## cubic ZrO2 (space group Fm-3m)
PBEsol results
softest optical mode frequency at q = 0 (negative if unstable): 246.7 1/cm

## Mo3WNb2 (space group Cmm2, #35)
PBE results
longest W–neighbour distance in the first coordination sphere: 3.245 angstrom

## NbTa (space group P4/mmm), on the lattice of HfTa
PBE results
density of states N(E) averaged over approximately E_F ± 0.2 eV: 1.488 states/eV per atom
avg. Fermi velocity v_F: 4.372 10⁵ m/s

## Zr5SiN8 (space group R-3m), at 10 GPa
MACE-MPA-0+D3(BJ) (machine-learned potential) results
mean atomic volume: 12.0 Å³/atom

## BaH2 (space group Fm-3m)
LDA results
remark: doubtful: it includes the strain energy of another functional's geometry
relative energy vs. the Pnma polymorph: 68.20 meV atom⁻¹

## CrAlO3 (space group R3c, #161)
HSE06 results
calculated band gap: 4.60 eV

## Sn2NbO6 (space group P-3m1, #164), constrained to the NbTi2O6 lattice
PBE results
density of states N(E) averaged over approximately E_F ± 0.2 eV: 0.404 states/eV per atom

## Ti2S3O (space group Amm2), +1.6% uniaxial strain along [010], other dimensions held
LDA results
remark: doubtful: it includes the strain energy of another functional's geometry
E_strain: 7.459 meV atom⁻¹